Calculations on a (11$\bar{2}$0) slab of rhombohedral SnInAg (R3m) (5.0 Å slab) with HSE06 (remark: doubtful) yield a density of states within about 0.2 eV of the Fermi level of 0.409 states/eV per atom.